DFT results

Mo₅Pt₁₀Ta (space group Immm) / r2SCAN+rVV10+SOC (remark: doubtful: it includes the strain energy of another functional's geometry) / ΔEf: -0.25 eV per atom
Ga₂Rh₃S₂ (space group R3̄m) / r2SCAN meta-GGA / ΔEf: -0.55 eV per atom
Mg4Ag5Zn (space group P4/mmm) / vdW-DF-cx (remark: doubtful: it includes the strain energy of another functional's geometry) / ΔEf: -0.21 eV per atom
AgAu₄Cu₃O₈ (space group Pm) / DFT-LDA (remark: doubtful: it includes the strain energy of another functional's geometry) / ΔEf: -0.33 eV per atom
Sc₃Si₂Zn₄ (space group P6̄2m) / r2SCAN meta-GGA / ΔEf: -0.61 eV per atom
AlAu₃In (space group P2₁/m) / r2SCAN-L (remark: doubtful: it includes the strain energy of another functional's geometry) / ΔEf: -0.21 eV per atom
Hf₂PtS₂SeTe₃ (space group Cm) / PET-OMat-S (machine-learned potential) (remark: doubtful: it includes the strain energy of another functional's geometry) / ΔEf: -0.82 eV per atom
Ca2PbBr6 (space group P-31m) / r2SCAN+rVV10 / ΔEf: -2.07 eV per atom
Ag₁₃In₂ (space group P1̄) / GGA-PBEsol / ΔEf: -0.03 eV per atom
AuCMn₂ (space group R3̄m) / MACE-MPA-0 (machine-learned potential) / ΔEf: -0.07 eV per atom
HgPb₅Se₆ (space group C2/m) / r2SCAN meta-GGA / ΔEf: -0.57 eV per atom
B1 lead sulfide / GGA-PBEsol / ΔEf: -0.57 eV per atom [measured: formation enthalpy -24 kcal/mol (galena, 298 K)]
C₂InZnZr₄ (space group P6̄m2) / r2SCAN+D3(BJ) / ΔEf: -0.74 eV per atom
K2SiF2Br2Cl2 (space group Fmmm) / MS2 (remark: doubtful: it includes the strain energy of another functional's geometry) / ΔEf: -2.00 eV per atom
In3BiTe (space group P21/m) / PET-MAD-S 1.6 (machine-learned potential) (remark: doubtful: it relaxed to a cell whose proportions differ from the given one's by over 8%) / ΔEf: -0.12 eV per atom
Hf₂OS₅Zr₂ (space group Cm) / GGA-PBEsol / ΔEf: -1.90 eV per atom
CuSbTe (space group Pnma) / HSE06 hybrid DFT (remark: doubtful: it includes the strain energy of another functional's geometry) / ΔEf: -0.14 eV per atom
Ag7AuGe2Sb (space group Cm) / GGA-PBEsol / ΔEf: 0.05 eV per atom
CrHf₂N₄Ti (space group I4̄m2) / HSE06 hybrid DFT (remark: doubtful: it includes the strain energy of another functional's geometry) / ΔEf: -1.48 eV per atom
AlBaGa₃O₇ (space group P6₃) / r2SCAN meta-GGA / ΔEf: -2.57 eV per atom
As₂FeHf₄Zr₂ (space group Amm2) / r2SCAN meta-GGA / ΔEf: -0.62 eV per atom
PtSeTe (space group P2₁/m) / r2SCAN meta-GGA (remark: doubtful: it includes the strain energy of another functional's geometry) / ΔEf: -0.41 eV per atom
Ta4V4Pd (space group Cm) / HSE06 hybrid DFT / ΔEf: -0.11 eV per atom
Al₃PdTa₂ (space group P6₃/mmc) / GGA-PBEsol / ΔEf: -0.53 eV per atom
Cl₄Cu₂KTl (space group I222) / GGA-PBEsol / ΔEf: -0.95 eV per atom
Np2TaRh9 (space group P-3m1) / GGA-PBEsol / ΔEf: -0.41 eV per atom
BeSe₂Zn (space group Pmn2₁) / DFT-LDA (remark: doubtful: it includes the strain energy of another functional's geometry) / ΔEf: -0.72 eV per atom
Sr3Al2As4 (space group C2/m) / GGA-PBEsol / ΔEf: -0.91 eV per atom
Ga2SeTe2 (space group Cc) / DFT-LDA (remark: doubtful: it includes the strain energy of another functional's geometry) / ΔEf: -0.34 eV per atom
FeO₆RuSr (space group P312) / r2SCAN+rVV10 (remark: doubtful: it includes the strain energy of another functional's geometry) / ΔEf: -1.73 eV per atom
NbMoS4 (space group Pmmn), sheet, 1 layer / rev-vdW-DF2 / ΔEf: -1.04 eV per atom
GaGeO₃ (space group P3̄1m) / DFT-LDA (remark: doubtful: it includes the strain energy of another functional's geometry) / ΔEf: -1.93 eV per atom